Q: What does r2SCAN+U give for Cr2 Mn1 O6 (P42/mnm)?
A: The atomic volume is 9.4 Å³/atom.